Compound  Symmetry  System  Functional  Remark  Electron work function [eV]  experimental value
Ge2NiPt  No. 26  (010) surface plane, 6.0 Å film  PBE  -  4.58  -
MoNW  No. 109  (110) surface plane, 7.5 Å film  LDA  -  4.57  -
HfSi2Ti  No. 31  (100) surface plane, 9.2 Å film  PW91  -  3.75  -
AlSb  F-43m  (110) surface, 6.5 Å film  TPSS  -  4.97  work function 4.86 eV (single crystal, (110) face, p-type, cleaved facet)
CoMn  No. 221  (110) surface plane, 9.9 Å film  PBEsol  -  4.80  -
B20 NiSi  -  (001) surface plane, 9.0 Å film  optB86b-vdW  -  4.90  NiSi (Pnma): work function 4.7 eV
NTi  -  (001) surface plane, 10.6 Å film  PBE  -  2.91  NTi (Fm-3m): work function 3.74 eV (approximate value)
SiTi  No. 65  (100) surface plane, 3.6 Å film  PBE  -  3.70  -
InCu3O2  P2  (100) surface, 9.1 Å film  PBE+U  -  3.84  -
CoNiSi4  No. 123  (101) surface plane, 12.3 Å film  PBE  -  4.95  -
Hf4NiP  P4/mcc  (101) surface, 4.0 Å film  PBEsol  -  3.75  -
GeSiTi  No. 15  (001) surface plane, 8.7 Å film  PBEsol  -  3.91  -
NbSi2  -  thin film exposing the (0001) face, about 9 Å thick, with Cr for the outermost Nb  r2SCAN  doubtful  4.45  -
FeRu3  No. 194  (0001) surface plane, 4.2 Å film  PBEsol  doubtful  5.12  -
AsP  No. 160  (11-20) surface plane, 16.3 Å film  PBEsol  -  4.86  -
β-ZrSi  Cmcm  (010) surface, 9.9 Å film  PBEsol  -  3.25  -
cubic CNb  -  (001) surface plane, 17.9 Å film  r2SCAN  -  3.61  CNb (Fm-3m): work function 3.8 eV
C54 Si2Ti  No. 70  (001) surface plane, 10.7 Å film  PBE  -  3.70  Si2Ti (Fddd): work function 3.95 eV
BW2  No. 140  (101) surface plane, 5.4 Å film  r2SCAN  -  4.24  -
S2Sn3Te4  -  two-dimensional (2D) nanosheet  PBEsol  doubtful  5.22  -
GeGa2Te4  -  neutral Te vacancy (next to 6 Ga) in a sheet, 28-atom cell  PBEsol  doubtful  4.73  -
CoGaHf  No. 189  (10-10) surface plane, 6.0 Å film  LDA  -  3.68  -
C14 HfAl2  P63/mmc  (10-10) surface, 9.1 Å film  PBE  -  3.88  -
Ga5NP3As  Imm2  (100) surface, 5.6 Å film  PBEsol  -  4.98  -
GePd2Si  No. 4  (001) surface plane, 21.4 Å film  r2SCAN  -  4.61  -
N5Sc3Y2  No. 12  (100) surface plane, 4.8 Å film  PBE  -  3.73  -
WP2  C2/m  (100) surface, 3.7 Å film  PBEsol  -  4.73  -
Cr3Si  No. 225  (110) surface plane, 6.0 Å film  PBEsol  doubtful  4.75  Cr3Si (phase not stated): work function 3.23 eV (1400 K, thermionic emission)
Pt2Mo-type Ni2V  -  (001) surface plane, 7.5 Å film  PBEsol  -  5.02  -
Ge2NiPd  No. 31  (100) surface plane, 5.3 Å film  PBE  -  4.22  -
Ga  Cmce  (010) surface, 19.1 Å film  PBE  -  4.62  Ga (Cmce): work function 4.2 eV (metallic)
CCo2Se  No. 31  (100) surface plane, 4.2 Å film  PW91  -  5.02  -